short-circuited W(110)/Hf0.5Zr0.5O2(001)/W(110) capacitor with a polar Pca2_1 film, 8 cation planes thick, ordered alloy, bcc W strained to fit the film, abrupt single-domain model, polarization counted from cubic fluorite, with Ti in place of the metal of the electrode's first plane at its top interface, polarized away from the top interface, at the interface that the polarization points toward; r²SCAN+rVV10 (remark: not checked against measurements); areal density of O(film)–W(electrode) contacts 8.8 per nm²; smallest interatomic separation between film-side O and electrode-side W 2.03 Å; average O(film)–W(electrode) bond length 2.10 Å; areal density of Zr(film)–W(electrode) contacts 15.1 per nm²; smallest interatomic separation between film-side Zr and electrode-side W 2.80 Å; average Zr(film)–W(electrode) bond length 3.25 Å